Calculated properties

[r2SCAN+SOC] Ti8ZnCd (space group Cmmm): density of states within about 0.4 eV of the Fermi level = 1.153 states/eV per atom, energy of mixing from Ti4Zn and Ti4Cd in the I4/mmm structure = 16.02 meV/atom